First-principles data

According to r2SCAN shifted to the HSE06 gap, MnSrPF (#129) has a calculated onset above band gap of 0.08 eV, an onset of direct absorption at 10 per μm of 2.55 eV, a direct absorption at 589 nm of 7.4 per μm and an efficiency of an ideal solar cell 0.5 μm thick by direct absorption of 21.8 %.

According to r2SCAN+U, gold chromium oxide (AuCrO2) (#166) has a Neel temperature of 48 K, a mean field temperature of 66 K, a Curie Weiss temperature of 34 K, a magnon bandwidth of 16 meV, a fastest magnon speed of 2.5 km/s and a slowest magnon speed of 1.5 km/s.